Calculated properties

hexagonal MoZnN<sub>2</sub>(11-20) in P6<sub>3</sub>mc, No. 186, 4.3 Å thick film
functional: DFT-r2SCAN
mean nearest-neighbour (NN) spacing: 1.895 Å
slab thickness between the outermost nuclei: 3.671 Å
minimum atomic pair distance r<sub>min</sub>: 1.808 Å

CoFe<sub>3</sub>Ta<sub>2</sub>, (10-10) film, roughly 12 angstroms thick, using the ordered phase's crystallographic axes, outermost iron atoms replaced by ruthenium
functional: DFT-PBEsol
mean nearest-neighbour (NN) spacing: 2.446 Å
vertical height h between the lowest and highest atoms: 11.15 Å
substituent–host nearest-neighbor distance in the film: 2.437 Å

hexagonal AlPdMg<sub>2</sub>(0001) in P6<sub>3</sub>/mmc, No. 194, 12.9 Å thick film
functional: DFT-r2SCAN
mean nearest-neighbour (NN) spacing: 2.689 Å
slab thickness between the outermost nuclei: 11.38 Å
minimum atomic pair distance r<sub>min</sub>: 2.533 Å

monoclinic silver nickelate(100) in C2/m, No. 12, 15.6 Å thick film
functional: DFT-r2SCAN
mean nearest-neighbour (NN) spacing: 1.915 Å
slab thickness between the outermost nuclei: 14.81 Å
minimum atomic pair distance r<sub>min</sub>: 1.837 Å